When TiO2 [P42/nmc] (at 8 GPa) is calculated with PET-MAD-S 1.6 (machine-learned potential) (remark: without LO-TO splitting), the highest Γ-point phonon frequency is 708 cm-1. Measurements on TiO2 (rutile, P42/mnm) at ambient pressure find a highest zone-centre phonon of 826 cm⁻¹ (Raman-active B2g mode).

When GdNiSb [No. 216] is calculated with GGA-PBEsol, the formation enthalpy is -0.9 eV per atom.

When Hf3NbN4 [No. 65] is calculated with optB88-vdW, the electronic DOS in a window of about ±0.2 eV centered on the Fermi energy is 0.361 states/eV per atom.

We ran GGA-PBEsol on MnNiF4 [No. 65] (+2% (001) biaxial strain) and found that its electron band mass is 2.41 m_e.